According to r2SCAN, KMg<sub>2</sub>Cl<sub>5</sub> [Cmcm] has a formation energy of -2.16 eV atom⁻¹.
At the r²SCAN+rVV10 level, C19H13BF2N2O2 [Cc] shows a formation energy of -0.30 eV atom⁻¹.
At the r²SCAN+U level, Co<sub>2</sub>OF<sub>3</sub> [Cmcm] shows a formation energy of -1.97 eV atom⁻¹.
At the r2SCAN level, LiBa<sub>4</sub>Y<sub>2</sub>Cu<sub>5</sub>O<sub>14</sub> [Fmm2] shows a formation energy of -2.13 eV atom⁻¹.
At the r²SCAN+rVV10 level, Ba<sub>2</sub>Cu<sub>2</sub>S<sub>3</sub> [C2/m] shows a formation energy of -1.43 eV atom⁻¹.
At the r2SCAN level, Mg<sub>3</sub>Ni<sub>2</sub>Ge<sub>2</sub> [Pbcm] shows a formation energy of -0.35 eV atom⁻¹.
According to r²SCAN+rVV10, KBa<sub>4</sub>Bi<sub>3</sub>O [I4/mcm] has a formation energy of -1.49 eV atom⁻¹.
According to r2SCAN, K2HoWO4(PO4) [Ibca] has a formation energy of -2.83 eV atom⁻¹.
At the r2SCAN level, AgAu<sub>2</sub>Zn<sub>8</sub> [Immm] shows a formation energy of -0.11 eV atom⁻¹.
According to r2SCAN, Co2ZnSi [P4/mmm] has a formation energy of -0.27 eV atom⁻¹.
At the r2SCAN level, ErWC2 [Pnma] shows a formation energy of -0.44 eV atom⁻¹.
According to r2SCAN, Sr<sub>2</sub>La<sub>3</sub>NpN<sub>6</sub> [C2/m] has a formation energy of -1.39 eV atom⁻¹.
At the r²SCAN+rVV10 level, CeSbBr<sub>6</sub> [C2/m] shows a formation energy of -1.34 eV atom⁻¹.
At the r²SCAN+U level, Nd<sub>4</sub>Co<sub>3</sub>O<sub>10</sub> [P2<sub>1</sub>/c] shows a formation energy of -2.69 eV atom⁻¹.
At the r2SCAN level, Ba2PtIn6 [P-3m1] shows a formation energy of -0.55 eV atom⁻¹.
At the r2SCAN level, Ni<sub>2</sub>AlGe<sub>3</sub> [C222<sub>1</sub>] shows a formation energy of -0.26 eV atom⁻¹.
According to r2SCAN, CaPt<sub>4</sub>Ag [F-43m] has a formation energy of -0.60 eV atom⁻¹.
According to r2SCAN, Zr<sub>3</sub>WFe<sub>8</sub> [R3m] has a formation energy of -0.07 eV atom⁻¹.
According to r2SCAN, AuHf<sub>4</sub>N<sub>2</sub>S [P-6m2] has a formation energy of -1.43 eV atom⁻¹.
At the r2SCAN level, Ru<sub>2</sub>WSi [P4/mmm] shows a formation energy of -0.36 eV atom⁻¹.
According to r²SCAN+rVV10, Ca<sub>3</sub>Zn<sub>2</sub>Sb<sub>4</sub> [C2/m] has a formation energy of -0.70 eV atom⁻¹.
According to r2SCAN, Y<sub>8</sub>IrIn<sub>3</sub> [P6<sub>3</sub>mc] has a formation energy of -0.61 eV atom⁻¹.
At the r²SCAN+rVV10 level, SiTe<sub>3</sub> [Pnma] shows a formation energy of 0.01 eV atom⁻¹.
At the r2SCAN level, Ba2(CO3)F2 [Pbcn] shows a formation energy of -3.09 eV atom⁻¹.